First-principles data

## amorphous SiO2 with 4.1 OH per nm², C atom (in C3H10N, which has no bond to the surface; bonded to 3 H and N; one of 3 alike) of reacted NMe3 (turned into C3H10N (with H from the slab, with no bond to the surface)), coverage 0.69 per nm²
HSE06 ΔSCF on r2SCAN+rVV10 geometries results
remark: its lab check passed, but had no case like this; one small patch, and a learned potential made the glass; the surface is metastable, as it has a lower form; other products may be lower
C 1s XPS peak position on a binding-energy scale zeroed at the adsorbate-free surface's vacuum level and calibrated with one measured line: 292.26 eV

## monoclinic hafnia, Si replacing Hf, charge +1, C1 symmetry, atom: the defect's Si, with 5 O as neighbours
r²SCAN results
largest principal self-force constant with all other atoms frozen: 26.9 eV/Å²
on-site force constant along the intermediate principal axis (all other atoms fixed): 22.9 eV/Å²
minimum principal value of the onsite force-constant tensor Φ_ii (all other atoms clamped): 19.7 eV/Å²

## Hf in place of one Nb atom 3.3 Å below the Si-terminated NbSi2(10-12) surface
BEEF-vdW on rescaled rev-vdW-DF2 geometries results
remark: the same calculation in rev-vdW-DF2 missed its lab check on pure metals
substitution energy E_sub (Hf on the Nb site, elemental solid reference states): 0.22 eV
energy of segregation from the corresponding site 4.1 Å deep to this site (negative if favorable): -0.09 eV

## ScNiP (Pnma), r2SCAN structure, axes b < a < c
HSE results
remark: its Fermi surface is small, so slight doping could change this greatly; this method found a gap on its coarse mesh, which may be false
mean Fermi velocity v_F: 4.23 ×10⁵ m/s

## gas-phase dissociative ionization e⁻ + ZrCl3(NHMe) → ZrCl2(NHMe)⁺ + Cl + 2 e⁻
r2SCAN-D4//ωB97X-D3(BJ) results
remark: not checked against measurements
thermochemical onset at 0 K: 11.90 eV

## a-Si3N4 with 4.3 NH2/nm² and 4.3 NH/nm², tricarbonyl(cycloheptatriene)molybdenum adsorbed on a full inhibitor layer of acetylacetone (enol) (bound by Hacac + NH2* → C5H7O2* + NH3; 3.4 per nm²), less one molecule per cell,, surface cell area 1.16 nm²
transition-state theory on r2SCAN+rVV10 results
remark: not checked against measurements; one patch of a glass that a learned potential made; the slab has a lower form; with estimated vibrations
Arrhenius activation energy of molecular desorption at 250 °C: 0.68 eV
log10 A (s⁻¹), molecular desorption, 250 °C: 17.9
decadic logarithm of the molecular desorption rate constant in s⁻¹ at 150 °C: 9.8
decadic logarithm of the molecular desorption rate constant in s⁻¹ at 250 °C: 11.3
decadic logarithm of the molecular desorption rate constant in s⁻¹ at 350 °C: 12.4

## gaseous OsCl4, name: osmium tetrachloride
ωB97M-V//ωB97X-D3(BJ) results
remark: not checked against measurements; a ground state's spin is unsure
IE_v: 10.06 eV
adiabatic ionization energy: 9.13 eV
vertical electron affinity EA_v: 3.74 eV
adiabatic electron affinity E_ea: 4.21 eV

## bare Mo(110) surface, reaction BuPO3H2 → PC4H11O2* + O* (BuPO3H2 = butylphosphonic acid), lateral cell area 1.12 nm², under 10 Pa of gas
transition-state theory on optB88-vdW//r2SCAN+rVV10 results
remark: r2SCAN+rVV10 missed its lab check on sticking probabilities; with estimated vibrations
common logarithm of the forward reaction rate coefficient (per second, from the adsorbed state) at 250 °C: 6.2

## amorphous In-Ga-O with In:Ga = 1:5, Ga atom (bonded to 4 O; 2.64 Å from the defect) at an O vacancy holding two H (charge +2; as one H on metal and a hydroxyl; the missing O was bonded to 3 Ga; nearest metals Ga at 2.0 Å, Ga at 2.2 Å, Ga at 2.6 Å, Ga at 3.2 Å and Ga at 3.4 Å)
r²SCAN results
remark: such values missed their lab check; a learned potential made the glass
C_Q(⁷¹Ga): 15.1 MHz
electric-field-gradient (EFG) asymmetry η: 0.65

## gaseous CCl2Br2⁺, doublet, rearranged, cation of: dibromodichloromethane
ωB97X-D3(BJ) results
remark: the ion is at best metastable
shortest C–Cl interatomic distance: 1.704 Å
shortest C–Br interatomic distance: 1.966 Å

## Ni(CH2CHCH2)2(ads) → Ni(CH2CHCH2)(ads) + CH2CHCH2(ads) on mixed-terminated (Ni/Si) NiSi(111)
r2SCAN+rVV10//rev-vdW-DF2 results
remark: this method puts whole depositions too far uphill
ΔE_rxn (species adsorbed separately): -1.85 eV

## S in place of one Ti atom 4.7 Å below the Si-terminated C54-TiSi2(111) surface, axes a < b < c, S relaxes off the site
rev-vdW-DF2 results
remark: the clean surface is partly reconstructed
height h of S above the top atoms of the bare surface: -5.07 Å
shift of S from its lattice site: 0.92 Å
d_min(S–Si): 2.17 Å
d_min(S–Ti): 2.62 Å
q_Bader(S): -1.30 e
largest atomic displacement in the host lattice: 0.40 Å